First-principles data

PBEsol on HSE06 geometries run on monoclinic HfO2 [P21/c], Co on Hf's site, charge 0, spin 5/2, about C1 symmetry (remark: a lower, rearranged state exists) finished: sum of Co atomic spin populations = 3.04 electrons, sum of Hf atomic spin populations = 0.03 electrons, sum of O atomic spin populations = 1.93 electrons
DD-PBE0 on HSE06 geometries run on beta-gallia [No. 12], point defect Co_Ga, defect charge +1, S = 1/2, Ga position (6 × O, d_avg = 2.00 Å), ~Cs point symmetry finished: sum of Co atomic spin populations = 1.09 electrons, sum of Ga atomic spin populations = 0.01 electrons, sum of O atomic spin populations = -0.10 electrons
PBEsol on HSE06 geometries run on diamond cubic Si [Fd-3m], Co on Si's site, charge 0, spin 1/2, about C3v symmetry (remark: not fully relaxed; another electronic state than HSE06's; may be spin-contaminated) finished: sum of Co atomic spin populations = 0.53 electrons, sum of Si atomic spin populations = 0.47 electrons